Relaxed structures from a DFT study of Ru(acac)2(CO)2 adsorbed on Ru/Si-terminated CsCl-type RuSi(110)

They can include metastable forms and reference structures, such as a clean host or a free molecule. Learned potentials proposed many of the starting structures, and made any amorphous part.

A slab (C12H14O6Ru57Si56), relaxed in rev-vdW-DF2 with the first 56 atoms held:
145
Lattice="14.3579 0 0 -4.786 11.8446 0 0 0 27.5" pbc="T T F"
Si 3.59 0 6
Si 10.768 0 6
Ru 1.196 0.846 6
Ru 8.375 0.846 6
Si 5.982 1.692 6
Si 13.161 1.692 6
Ru 3.59 2.538 6
Ru 10.768 2.538 6
Si 1.196 3.384 6
Si 8.375 3.384 6
Ru -1.196 4.23 6
Ru 5.982 4.23 6
Si 3.59 5.076 6
Si 10.768 5.076 6
Ru 1.196 5.922 6
Ru 8.375 5.922 6
Si -1.196 6.768 6
Si 5.982 6.768 6
Ru 3.59 7.614 6
Ru 10.768 7.614 6
Si 1.197 8.46 6
Si 8.375 8.46 6
Ru -1.196 9.306 6
Ru 5.982 9.306 6
Si -3.59 10.152 6
Si 3.59 10.152 6
Ru 1.197 10.999 6
Ru 8.375 10.999 6
Si 0 0 8.072
Si 7.179 0 8.072
Ru 4.786 0.846 8.072
Ru 11.965 0.846 8.072
Si 2.393 1.692 8.072
Si 9.572 1.692 8.072
Ru 0 2.538 8.072
Ru 7.179 2.538 8.072
Si 4.786 3.384 8.072
Si 11.965 3.384 8.072
Ru 2.393 4.23 8.072
Ru 9.572 4.23 8.072
Si 0 5.076 8.072
Si 7.179 5.076 8.072
Ru -2.393 5.922 8.072
Ru 4.786 5.922 8.072
Si 2.393 6.768 8.072
Si 9.572 6.768 8.072
Ru 0 7.614 8.072
Ru 7.179 7.614 8.072
Si -2.393 8.46 8.072
Si 4.786 8.46 8.072
Ru 2.393 9.306 8.072
Ru 9.572 9.306 8.072
Si 0 10.152 8.072
Si 7.179 10.152 8.072
Ru -2.393 10.999 8.072
Ru 4.786 10.999 8.072
Ru 1.19 0.846 10.082
Ru 8.385 0.82 10.096
Ru 10.761 2.541 10.089
Ru 3.566 2.562 10.09
Ru -1.188 4.228 10.089
Ru 5.967 4.258 10.091
Ru 1.215 5.907 10.117
Ru 8.378 5.917 10.084
Ru 3.578 7.628 10.146
Ru 10.769 7.618 10.087
Si 1.166 8.437 10.141
Ru -1.198 9.329 10.068
Ru 5.963 9.319 10.097
Ru 1.241 10.933 10.146
Ru 8.361 10.995 10.086
Si 3.577 0.004 10.171
Si 10.78 0.012 10.203
Si 5.987 1.696 10.173
Si 13.165 1.694 10.177
Si 1.183 3.369 10.184
Si 8.382 3.389 10.179
Si 3.592 5.074 10.237
Si 10.771 5.079 10.187
Si -1.197 6.768 10.165
Si 6.016 6.774 10.193
Si 8.389 8.469 10.17
Si -3.592 10.16 10.185
Si 3.604 10.153 10.211
Ru 4.764 0.84 12.098
Ru 11.992 0.879 12.124
Ru 0.009 2.53 12.124
Ru 7.197 2.547 12.108
Ru 9.576 4.241 12.129
Ru -2.372 5.931 12.116
Ru 7.238 7.646 12.113
Ru -0.048 7.667 12.094
Si 4.858 8.38 12.149
Ru 9.575 9.318 12.122
Ru -2.392 11.019 12.119
Si 7.132 0.058 12.213
Si 4.809 3.322 12.185
Ru 2.442 4.266 12.236
Ru 4.812 5.875 12.22
Ru 4.797 11.001 12.17
Si 2.382 1.701 12.322
Si 9.595 1.711 12.276
Si 11.967 3.408 12.301
Si -0.021 5.053 12.261
Si 7.195 5.085 12.267
Si 9.612 6.78 12.315
Si -2.432 8.473 12.264
Si -0.02 10.168 12.288
Si 7.218 10.187 12.292
Si -4.778 11.839 12.306
Si 2.289 6.793 12.373
Ru 2.459 9.322 12.368
O 2.103 6.517 14.098
C 3.309 9.761 14.103
C 2.759 5.212 14.24
C 4.231 5.444 14.39
O 4.209 10.527 14.396
H 4.764 4.516 14.633
C 4.836 6.557 15.09
H -2.416 8.094 15.13
O 0.35 8.695 15.084
H 1.033 4.338 15.224
H 6.712 5.452 15.228
H 6.873 7.238 15.22
Ru 2.37 8.314 15.235
H -1.914 9.791 15.238
H 2.51 3.347 15.289
C 2.125 4.375 15.339
O 4.332 7.684 15.415
C 6.259 6.392 15.567
C -1.901 8.831 15.771
C -0.49 8.376 16.008
H 2.379 4.797 16.325
C 2.475 9.729 16.416
H 6.251 6.419 16.668
H -2.461 8.911 16.711
O 2.097 7.077 16.855
C -0.213 7.63 17.166
O 2.497 10.581 17.196
C 0.991 7.001 17.506
H -1.049 7.473 17.845
H 1.14 5.064 18.395
C 1.05 6.113 18.72
H 0.157 6.211 19.346
H 1.948 6.348 19.308
